Simulation summary

Ca$_{3}$PBr$_{3}$ (Pm$\bar{3}$m) (under uniaxial strain of -1.5% in the [001] direction, other dimensions fixed) was studied in DFT (LDA), where its theoretical E$_{g}$^dir equals 1.248 eV. Within DFT (PBEsol), Ca$_{2}$SrHf$_{2}$O$_{7}$ (I4/mmm) is found to have a theoretical E$_{g}$^dir of 3.703 eV. Within DD-r2SCANH, LaZrTaO$_{6}$ (P$\bar{3}$1c) is found to have a theoretical E$_{g}$^dir of 6.953 eV. Within HISS, InTaO4 (Cmmm) (+1.5% shear strain between [010] and [100]) is found to have a theoretical E$_{g}$^dir of 4.981 eV. ordered Sr$_{0.5}$Ba$_{0.5}$CuAs (P$\bar{3}$m1) was studied in hybrid DFT (HSE06) (remark: doubtful), where its theoretical E$_{g}$^dir equals 0.878 eV. KCuH$_{2}$ (C2/m) (under uniaxial strain of +3% in the [001] direction, other dimensions fixed) was studied in TASK, where its theoretical E$_{g}$^dir equals 2.617 eV. Within hybrid DFT (HSE06), CuHg$_{2}$AlSe$_{4}$ (I$\bar{4}$) is found to have a theoretical E$_{g}$^dir of 0.837 eV and a directionally averaged hole effective mass (harmonic mean) of 0.216 m_e. TiPtSi (F$\bar{4}$3m) (under 12 GPa pressure) was studied in DSH, where its theoretical E$_{g}$^dir equals 2.675 eV.